{"formula": "amorphous SiOCN with 11 at.% H (Si40O40N18C10H14 model)", "case": "reaction Si-O + HBr → Si-Br + H-O of one molecule with one Si-O bond, TS for attack on Si with 4 O ligands, at one bond of length 1.63 Å selected for a low transition state, leaving O attached to 2 Si at 144° relative to the bond", "xc": "r2SCAN+rVV10", "remark": "the glass is a bond-switching model", "net Bader charge of the silicon atom under attack [e]": 3.20, "leaving O Bader charge [e]": -1.53, "Bader charge on the Br atom of the molecule [e]": -0.67, "transferred-H Bader charge [e]": 0.62}